DFT results

Formula	Case	Theory	Remark	Activation barrier (largest rise from a minimum to a saddle) [eV]	Transition-state energy (relative to the separated reactants) [eV]	Reverse barrier (largest rise from a minimum to a saddle) [eV]	Overall barrier (largest rise from any state to a later one, desorption included) [eV]
Si(100)-(2×1), with one OH and one H on each dimer, and every OH on the same side of the row	reaction O-H* + ZrCp(NMe2)3 → O-Zr(C5H5)(NMe2)2* + HNMe2 (first ligand exchange), 1.18 nm² cell	HSE06-D3(BJ)//r2SCAN+rVV10 with a ωB97M-V cluster correction	r2SCAN+rVV10 missed its lab check on barriers; a barrierless path may exist; the saddle may be that of another motion	0.04	-1.02	0.91	0.25